Computed values

Mo₂SnSe₄Te₂ (Cm) by r2SCAN+rVV10 => formation energy per atom -0.33 eV atom⁻¹
C₇H₆N₄Te₃ (P-1) by AK13 => orientationally averaged effective hole mass (harmonic average) 2.426 m0
AlZr₄SiC₂ (P-6m2), constrained to the Zr₄GaSiC₂ lattice by WC => N(E) within ~0.2 eV of E_F 0.371 states/eV per atom
CuPtBa₂Sb₂ (P-6m2) by r2SCAN (remark: without LO-TO splitting) => ω_max(Γ) 181 1/cm
BiAs2InSe2Te4 (Pm) by r2SCAN (remark: doubtful: it includes the strain energy of another functional's geometry) => formation energy per atom -0.15 eV atom⁻¹
La2YBiTe2 (Imm2) by HSE12 => N(E) within ~0.2 eV of E_F 0.410 states/eV per atom
KCs₂HSe₂O₈ (C2/m) by MACE-MPA-0 (machine-learned potential) => atomic volume 19.5 Å³/atom
Al5As3Se3 (Pmm2), at 0.5 GPa by SevenNet-0 (machine-learned potential) => atomic volume 24.3 Å³/atom
C₈H₆O₄S₂W (P-1) by rVV10 => orientationally averaged effective hole mass (harmonic average) 3.577 m0
CoRhMnGe (F-43m), uniaxial strain ∥ [111]: -2% by r2SCAN => N(E) within ~0.2 eV of E_F 0.261 states/eV per atom, average band velocity magnitude at E_F 6.631 10⁵ m/s, spin polarisation in the vicinity of the Fermi level 74.34 %, maximum site-projected spin moment 3.585 Bohr magnetons, orbital part of the moment on the most strongly magnetic element 0.016 Bohr magnetons, E_strain 4.860 meV atom⁻¹
IrMoTaTi (F-43m) by HSE06 => B_0 260 GPa
NiAgB2F8 (P-3m1) by PBEsol => magnetization M 0.10 Bohr magnetons per atom
Ni₄Cu₅ (I4/mmm) by PBEsol => theoretical energy band gap 0.00 eV
Ni₂CoFeMn₂ (P3m1), under +4.5% shear between [11-20] and [1-100] by MEAM (force field) => E_strain 4.594 meV atom⁻¹, shear stress 2.824 GPa
C₇H₈O₂Te (P-1), uniaxial strain ∥ [010]: +0.75% by HSEsol => theoretical direct band gap 2.979 eV
Mn₂CaP₂ (I4/mmm), biaxial ε_∥ = +1%, (001) plane by r2SCAN => theoretical energy band gap 0.00 eV
VS (vanadium monosulfide) (I4₁md), constrained to the NbS lattice by r2SCAN => N(E) within ~0.2 eV of E_F 1.058 states/eV per atom, average band velocity magnitude at E_F 2.231 10⁵ m/s, Hill shear modulus 63.01 GPa, Young's modulus E in the Hill approximation 147.0 GPa, elastic constant C11 188.4 GPa, elastic constant C12 10.91 GPa
Ga2O6BrCl (R3m) by MACE-MPA-0 (machine-learned potential) (remark: doubtful: it relaxed to a cell whose proportions differ from the given one's by over 8%) => formation energy per atom -0.35 eV atom⁻¹
Sc₂Ga₂Se₃Te₃ (P2/m) by HSE06+D3(BJ) => theoretical energy band gap 0.00 eV
In₂SeS (P2₁/m) by r2SCAN+D3(BJ) => formation energy per atom -0.70 eV atom⁻¹
HfZrSi (I4/mmm), constrained to the ZrTiSi lattice by PBEsol => B_0 195 GPa
Sn4SiGe3 (R3m) by LDA => N(E) within ~0.2 eV of E_F 0.118 states/eV per atom
C₄H₄GaI₃N₂ (P-1), biaxial ε_∥ = -3.6%, (010) plane by HSE06+D3(BJ) (remark: doubtful) => orientationally averaged effective hole mass (harmonic average) 1.594 m0
Cu₅Ru (P4/mmm) by HSE06 => N(E) within ~0.2 eV of E_F 0.357 states/eV per atom
Ca4CdPb2 (R-3m) by PBEsol => elastic constant C44 21.54 GPa, Poisson's ratio (Voigt–Reuss–Hill average) 0.217, longitudinal sound speed in the polycrystalline material 3.495 km/s, polycrystalline shear wave velocity 2.100 km/s, Debye characteristic temperature from elastic data 219.8 K
gamma-tellurium dioxide (P2₁2₁2₁) by TM => orientationally averaged effective hole mass (harmonic average) 3.663 m0
NiFe₂W (P4/mmm), +1.6% biaxial (001) strain at constant perpendicular cell length by PBEsol => N(E) within ~0.2 eV of E_F 0.831 states/eV per atom, average band velocity magnitude at E_F 2.516 10⁵ m/s, spin polarisation in the vicinity of the Fermi level -45.14 %, maximum site-projected spin moment 1.082 Bohr magnetons, orbital part of the moment on the most strongly magnetic element 0.038 Bohr magnetons, E_strain 10.24 meV atom⁻¹
Mg₂BeTe₃ (Cmc2₁) by mBJ => absorption edge at α = 10 μm⁻¹ 4.064 eV, reflectance at 589 nm 18.01 %, real refractive index (589 nm) 2.475, k (589 nm) 0.000, k (193 nm) 2.427
Sn₄AgPd (P4/mmm) by PBEsol => theoretical energy band gap 0.00 eV
Co₂Mn₂TiZr (C222₁) by MACE-MPA-0 (machine-learned potential) => Hill shear modulus 50.85 GPa, Young's modulus E in the Hill approximation 134.4 GPa, frequency of the highest optical mode at Γ in the computed cell 305.7 1/cm, total energy with respect to the P-4m2-ordered phase -7.907 meV atom⁻¹, Poisson's ratio (Voigt–Reuss–Hill average) 0.322, longitudinal sound speed in the polycrystalline material 5.042 km/s
Co4PtNi (P-6m2) by HSE06 => N(E) within ~0.2 eV of E_F 0.324 states/eV per atom, spin polarisation in the vicinity of the Fermi level -21.04 %, maximum site-projected spin moment 2.313 Bohr magnetons
Y4SnSbS2 (P2/m) by optPBE-vdW => N(E) within ~0.2 eV of E_F 0.333 states/eV per atom